Calculated properties

Task: estimate the SevenNet-l3i5 (machine-learned potential) result for MgCdZnSe<sub>2</sub>S (space group No. 1).
Answer: modulus of rigidity (Hill average) 16.49 GPa, Young's modulus (Voigt–Reuss–Hill average) 44.55 GPa, maximum zone-centre phonon frequency ω<sub>max</sub> of the modelled cell 320.4 1/cm, MgCdZnSe<sub>3</sub>–MgCdZnS<sub>3</sub> mixing energy (Cm endmembers as reference) 0.656 meV per atom, VRH Poisson's ratio 0.350 and v<sub>L</sub> (polycrystal) 4.103 km s⁻¹

Q: What does MACE-MPA-0 (machine-learned potential) give for CaGeSe2 (space group Pm)?
A: The modulus of rigidity (Hill average) is 18.91 GPa, the Young's modulus (Voigt–Reuss–Hill average) is 48.86 GPa, the VRH Poisson's ratio is 0.292, the v<sub>L</sub> (polycrystal) is 3.837 km s⁻¹, the polycrystalline shear wave velocity is 2.081 km s⁻¹ and the Debye characteristic temperature from elastic data is 234.2 K.